DFT results

Compound, Space group, Case, Method, Remark, Result
TiN, Fm-3m, "freestanding (110) thin film (t = 2.99 nm), 20 atomic layers, 300 K, current along [1-10]", RPBE on rescaled r2SCAN geometries, not checked against measurements, G_ball/W (ΔEF = -0.2 eV) 31.0 G₀/nm; G_ball/W (ΔEF = -0.1 eV) 30.6 G₀/nm; G_ball/W (ΔEF = +0.1 eV) 32.7 G₀/nm; G_ball/W (ΔEF = +0.2 eV) 32.9 G₀/nm
3R-MoS2, R3m, "Fe on Mo's site, with the pure elements as reservoirs", r2SCAN+rVV10 with HSE06 band edges, not checked against measurements, defect formation energy at mid-gap 3.51 eV; lowest-formation-energy charge state at midgap -1 e
tetragonal (P42/nmc) Hf0.5Zr0.5O2:Sr with Sr at a cation-site fraction of 3.12% and compensating V_O at an O-site fraction of 1.56%, -, "stress-free, one quasi-random Zr16Hf15SrO63 cell", DFT-LDA, not checked against measurements, average high-frequency dielectric constant ε∞ 5.35
CO on amorphous Si3N4 (4.3 NH2 and 4.3 NH per nm²), -, "coverage 0.86 per nm², intact", r2SCAN+rVV10, "one small patch, and a learned potential made the glass; the surface is metastable, as it has a lower form; at best metastable, as a reacted form is lower in r2SCAN+rVV10", "total Bader charge summed over the adsorbate atoms, net of nuclear charge -0.03 e; vacuum level shift ΔE_vac due to adsorption 0.09 eV"